DFT results

Formula  Symmetry  Case  Method  Remark  Result
the reactant complex of the gas-phase abstraction Ru(C2H5)Cp(CO)2 + CH3 → Ru(C2H4)Cp(CO)2 + CH4  -  doublet  PBE0-D3(BJ)//ωB97X-D3(BJ)  not checked against measurements  enthalpy at 298 K relative to the separated reactants -3.1 kJ/mol
CHF3 on the bare NiAl(110) surface  -  molecular adsorption, coverage 1.08 nm⁻²  r2SCAN+rVV10  -  deformation energy of the surface 0.00 eV; deformation energy of the adsorbate 0.00 eV; interaction energy of the deformed adsorbate and surface -0.21 eV; nonlocal dispersion term of the adsorption energy -0.13 eV; zero-point energy change on adsorption 0.01 eV; highest harmonic wavenumber of the adsorbate 3075 cm-1
hydroxylated α-cristobalite SiO2(101) with 4.9 single silanols per nm², after adsorption of 4.9 HF per nm²  -  in-plane supercell area: 1.63 nm2  r2SCAN+rVV10  -  shift of the vacuum level from the unmodified surface (against the potential deep in the slab) 1.01 eV
product complex of the gas-phase reaction Hf(N(CH3)2)3Cp + cyclo[NHSiH2NHSiH2] → Hf(cyclo[NSiH2NHSiH2])(N(CH3)2)2Cp + HN(CH3)2  -  singlet; second reactant: a molecular model of a silazane ring of two Si; surface modeled: silicon nitride  ωB97X-D3(BJ)  -  Hf-Si distance (additional bond between the two reactants) 3.02 Å; Hf-Si Mayer bond order (additional bond between the two reactants) 0.17; N-Si distance (additional bond between the two reactants) 2.08 Å; N-Si Mayer bond order (additional bond between the two reactants) 0.49; total Hirshfeld charge on the first reactant's atoms 0.42 e
3C-SiC  F-43m  Sr on C's site, charge +4, no free-carrier scattering  PBEsol (partly with r2SCAN force constants) + T-matrix and Boltzmann transport  the same calculation in r2SCAN missed its lab check on dopants that give free carriers; the defect's scattering is probably a little low; from a small supercell, whose images affect the defect strongly; rough, as an atom is too loosely held to be harmonic  threshold defect concentration (lowering the lattice thermal conductivity at 300 K by 10%) 3.5e+18 cm⁻³; threshold defect concentration (lowering the lattice thermal conductivity at 300 K by 50%) 4.3e+19 cm⁻³
wurtzite GaN doped with 41.7% In on the cation sites  -  no applied stress, one SQS realization with cell contents Ga28In20N48  DFT (LDA)  not checked against measurements  static permittivity perpendicular to c (at fixed strain) 11.40; static permittivity along c (at fixed strain) 12.54
reaction Zn(Me-amd)(C2H5)* → Zn(Me-amd)* + C2H5* on Ir(111)  -  Me-amd: N,N'-dimethylacetamidinate  optB88-vdW//rev-vdW-DF2  the same calculation in rev-vdW-DF2 missed its lab check; an earlier saddle may be higher  activation barrier from the adsorbed reactant 0.27 eV; energy of the transition state relative to the gas-phase reactant -2.76 eV
substitutional Hf on the Al site at the 180° domain wall lying in the (10-10) plane of wurtzite AlN  -  zigzag inversion domain boundary IDB*, +2% biaxial strain in the basal plane, charge state +1, one defect per 93 Å² of wall area, wall kept planar as it moves  HSE06 on r2SCAN+rVV10 geometries  not checked against measurements; uncorrected for its images' field, which can attract the wall  barrier for the wall to step through the defect (easier direction) 2.230 eV; barrier for the wall to step through the defect (harder direction) 2.273 eV; highest overall climb for the wall to pass the defect (easier direction) 2.569 eV; highest overall climb for the wall to pass the defect (harder direction) 2.614 eV
Ru(0001) with a (2×2) overlayer of 0.25 ML O in hcp hollow sites  -  bis(cyclopentadienyl)ruthenium adsorbed, 1.01 nm² periodic slab model  transition-state theory on r2SCAN+rVV10  not checked against measurements  Arrhenius activation energy of molecular desorption (250 °C) 1.04 eV; log10 of the prefactor of molecular desorption in s⁻¹ (250 °C) 16.7; log10 of the rate constant of molecular desorption in s⁻¹ (150 °C) 4.2; log10 of the rate constant of molecular desorption in s⁻¹ (250 °C) 6.6; log10 of the rate constant of molecular desorption in s⁻¹ (350 °C) 8.2; log10 of the rate constant of molecular desorption in s⁻¹ (450 °C) 9.3
c-[C(CH2CH3)(SiH3)CHCHCHCH] adsorbed on NiSi2(111) with Si termination  -  -  optB88-vdW//rev-vdW-DF2  the same calculation in rev-vdW-DF2 missed its lab check on binding energies  harmonic free energy of adsorption at 10 Pa (200 °C) 0.46 eV; harmonic free energy of adsorption at 10 Pa (300 °C) 0.76 eV; harmonic free energy of adsorption at 10 Pa (400 °C) 1.05 eV
amorphous HfO2 with 6.7 OH groups/nm²  -  C atom (bonded to 2 H and 2 C; one of 2 alike) of intact adsorbed butanal, surface coverage 0.84 nm⁻²  HSE06 ΔSCF on r2SCAN+rVV10 geometries  not checked against measurements; one small patch, and a learned potential made the glass; a bond of the surface opens  core-level C 1s binding-energy shift (relative to C bonded to 2 H and 2 C in gaseous butanal, 1.52 and 1.52 Å from its heavy neighbours) -1.43 eV
cyclo[CCCHCH(O)CHCH]_ad + O_ad → cyclo[CCCCHCH(O)CH]_ad + OH_ad on the (110) surface of Mo  -  -  rev-vdW-DF2  this method missed its lab check  activation barrier from the separately adsorbed reactants 2.12 eV
CH4 on 1 ML H-capped Si(111) (one H atop each top Si)  -  molecular adsorption, coverage 0.87 nm⁻²  r2SCAN+rVV10  -  deformation energy of the surface 0.00 eV; deformation energy of the adsorbate 0.00 eV; interaction energy of the deformed adsorbate and surface -0.08 eV; nonlocal dispersion term of the adsorption energy -0.07 eV; zero-point energy change on adsorption 0.02 eV; highest harmonic wavenumber of the adsorbate 3145 cm-1
IrAl (CsCl prototype), Σ3 (112)[1-10] symmetric tilt grain boundary, Ir on Al site  -  areal concentration: one antisite defect in every 0.88 nm²  DFT-r2SCAN  not checked against measurements  segregation energy from a substitutional site in bulk IrAl (negative if bound) (most stable site) -1.69 eV
the gas-phase ion-pair formation e⁻ + (SiH2O)3 → H5O3Si3⁺ (SMILES O1[SiH]O[SiH2]O[SiH2]1) + H⁻ + e⁻  -  parent molecule: cyclotrisiloxane  PBE0-D3(BJ)//ωB97X-D3(BJ)  not checked against measurements  thermochemical threshold energy at 0 K 10.06 eV
oxygen vacancy near the a-Al2O3/a-In3GaZn2O8 interface  -  3-coordinated site (all Al) in amorphous Al2O3, 5.2 Å away from interface 2  TASK  one site in one model; shallow levels aren't counted; the defect moves or rebonds away from this site; a lower structure may be missing  stable charge across the gap of amorphous In3GaZn2O8 2 e